Simulation summary

Crystal, Symmetry, Case, Theory, Volume per atom [Å³ per atom]
Y4Ge3, "I-43d, cubic", pressurized to 1.5 GPa, DFT (LDA), 22.7